LiMo3O8Y in P3m1, no. 156, element: Li / LDA / field gradient Vzz at Li: -0.199 10²¹ V/m² / asymmetry η of the gradient at Li: 0.00 / quadrupole coupling of ⁷Li: 0.193 MHz / quadrupole resonance frequency of ⁷Li: 0.096 MHz